DFT results

compound	space group	case	method	remark	result
Ge_Se in free-standing monolayer InSe	-	-	r²SCAN+rVV10 + SOC	such values missed their lab check	(2+/1+) double donor level above the valence band -0.38 eV; (2+/1+) double donor level below the conduction band 2.42 eV; (+2/+1) charge transition level relative to the vacuum level -6.62 eV; (1+/0) donor level above the valence band 0.17 eV; donor ionization energy (1+/0) 1.88 eV; (+1/0) charge transition level relative to the vacuum level -6.07 eV
beta-Ga2O3	-	Os_Ga, most stable geometry for each charge state	HSE06	not checked against measurements	(1+/0) donor level above the valence band 3.39 eV; pressure dependence of the (+1/0) level above E_V, d(E_T − E_V)/dP 7 meV/GPa; ∂(E_CBM − ε(+1/0))/∂P 39 meV/GPa
beta-Si3N4	-	O_i, μ_tot(q = +1) = 1 μB, μ_tot(q = 0) = 0 μB, q = 0 in a metastable atomic configuration	HISS	this method missed its lab check	(1+/0) donor level above the valence band 1.21 eV; donor ionization energy (1+/0) 5.42 eV
Rh on W's site in free-standing monolayer 2H-WS2	-	-	r²SCAN+rVV10 + SOC	such values missed their lab check	acceptor ionization energy (0/1-) 1.20 eV; (0/1-) acceptor level below the conduction band 0.51 eV; (0/-1) charge transition level relative to the vacuum level -4.52 eV; (1-/2-) double acceptor level above the valence band 2.34 eV; (1-/2-) double acceptor level below the conduction band -0.63 eV; (-1/-2) charge transition level relative to the vacuum level -3.38 eV
free-standing 1T-PtSe2 monolayer with Cu at the Pt site	-	-	r²SCAN+rVV10	such values missed their lab check	(1-/2-) double acceptor level above the valence band 2.23 eV; (1-/2-) double acceptor level below the conduction band -0.65 eV; (-1/-2) charge transition level relative to the vacuum level -3.73 eV
anatase TiO2	No. 141	Zn_i	DD-RSH-CAM	a lower state may be missing; this method missed its lab check	(2+/1+) double donor level above the valence band 4.24 eV; (2+/1+) double donor level below the conduction band 0.42 eV
ZnTe	-	W_i	G₀W₀@r²SCAN + r²SCAN+rVV10 relaxation energies	a lower state may be missing; spin-orbit coupling matters here, and is left out; less sure for a partly filled d or f shell; not converged with the cell's size; not checked against measurements	(1+/0) donor level above the valence band 1.56 eV
V_Mo–Vac_Te defect complex in free-standing monolayer 2H-MoTe2	-	-	HSE06	a charge is only barely stable; such values missed their lab check	(1+/0) donor level above the valence band 0.03 eV; donor ionization energy (1+/0) 1.54 eV; (+1/0) charge transition level relative to the vacuum level -5.19 eV